Within r2SCAN, the silver impurity at a Σ13 (320)/[001] symmetric tilt grain boundary in face-centered cubic copper (replacing Cu, 4.34 solute atoms per nm²) is found to have a shortest silver-copper distance of 2.68 Å, an Ag solute Bader net charge of -0.08 e and a solute-induced expansion normal to the boundary (relative to the clean boundary) of 0.19 Å.